tetragonal Cs2PtH2 (No. 139) by HSE06 -> theoretical least direct gap 2.38 eV
monoclinic CsRhF7 (No. 12) by r2SCAN -> theoretical least direct gap 0.26 eV
tetragonal Ca2IrH5 (No. 129) by HSE06 -> theoretical least direct gap 1.58 eV
tetragonal tristrontium silicate (No. 140) by r2SCAN -> theoretical least direct gap 4.67 eV
monoclinic TlMnO2 (No. 12) by r2SCAN+U+rVV10 -> theoretical least direct gap 0.54 eV
orthorhombic boron oxide (No. 19) by r2SCAN+rVV10 -> theoretical least direct gap 5.97 eV
monoclinic CsK2Lu3O6 (No. 12) by HSE06 -> theoretical least direct gap 4.79 eV, density 7.10 g/cm³, energy above competing phases 14 meV/atom
rhombohedral Ca3LuSb3 (No. 161) by HSE06 -> theoretical least direct gap 1.25 eV
tetragonal Mn2SiO6 (No. 136) by HSE06 -> theoretical least direct gap 2.13 eV
monoclinic manganese metagermanate by r2SCAN+U -> theoretical least direct gap 1.85 eV
Ca2P2Se6 (P21/c) by r2SCAN+rVV10 -> theoretical least direct gap 2.58 eV
orthorhombic K2PtAs2 (No. 63) by HSE06 -> theoretical least direct gap 0.96 eV